Task: estimate the HSE06 result for trigonal As1 Be1 Ca1 H1 [P3m1].
Answer: electron effective mass 0.49 m₀

Q: What does r²SCAN give for Ga2AlB2As5 [R3m]?
A: The electron effective mass is 0.22 m₀.

Q: What does rev-vdW-DF2 give for trigonal Hf2 Ru3 Sn1 [P3̄m1] (remark: doubtful: the gap is so narrow that the bands may be inverted)?
A: The electron effective mass is 0.25 m₀.

Q: What does LDA give for TiSi3C4 [Pmm2] (remark: doubtful)?
A: The electron effective mass is 0.49 m₀.

Task: estimate the PBEsol result for cubic Au1 Ga1 Ti1 [F4̄3m].
Answer: electron effective mass 0.69 m₀

Q: What does PBEsol give for tetragonal Cu1 In1 Mg2 Se4 [I4̄2m]?
A: The electron effective mass is 0.10 m₀.

Task: estimate the PBEsol result for cubic Ca1 F8 Hg3 [Pm3̄m].
Answer: electron effective mass 0.38 m₀

Task: estimate the LDA result for monoclinic Cu2 Mg1 S3 Se1 Si1 [Cm].
Answer: electron effective mass 0.19 m₀

Q: What does TM give for rhombohedral Ba1 La1 N1 O1 [R3m]?
A: The electron effective mass is 0.68 m₀.

Task: estimate the MS-B86bl result for monoclinic Ba1 Hf1 O6 Pb1 Zr1 [Cm].
Answer: electron effective mass 0.46 m₀

Q: What does r²SCAN give for monoclinic H2 Pb1 Rb1 [C2]?
A: The electron effective mass is 0.37 m₀.

Q: What does HSE06 give for RbKLiP [P63mc]?
A: The electron effective mass is 0.20 m₀.

Q: What does PBEsol+D3(BJ) give for rhombohedral Cd1 Mg1 O2 [R3m]?
A: The electron effective mass is 0.19 m₀.

Q: What does PBEsol give for AgSbF4 [P4/mmm]?
A: The electron effective mass is 0.48 m₀.

Q: What does rVV10 give for monoclinic Bi1 F8 Mg1 Sb1 [Cm]?
A: The electron effective mass is 1.57 m₀.

Q: What does SCAN give for GaAl3Sb4 [P-4m2]?
A: The electron effective mass is 0.15 m₀.

Q: What does vdW-DF3-opt2 give for cubic Ba2 Cd1 H6 [Fm3̄m]?
A: The electron effective mass is 0.38 m₀.

Task: estimate the WC result for tetragonal Al2 As2 In1 P1 [I4̄m2].
Answer: electron effective mass 0.10 m₀

Task: estimate the rev-vdW-DF2 result for monoclinic Po2 Rb3 Se1 Ta1 Te1 [Cm].
Answer: electron effective mass 0.92 m₀

Task: estimate the r²SCAN result for In4GeP2S [I-42m].
Answer: electron effective mass 0.06 m₀

Task: estimate the r²SCAN result for rhombohedral K1 Rh1 S1 Se1 [R3m].
Answer: electron effective mass 0.41 m₀

Task: estimate the AK13 result for In2Ga4Sb5P [Cm] (remark: doubtful: the gap is so narrow that the bands may be inverted).
Answer: electron effective mass 0.04 m₀

Q: What does r2SCAN+D4 give for Cd3Al2Se6 [R3]?
A: The electron effective mass is 0.18 m₀.

Q: What does r2SCAN+D3(BJ) give for Ga4AlN5 [R3m]?
A: The electron effective mass is 0.20 m₀.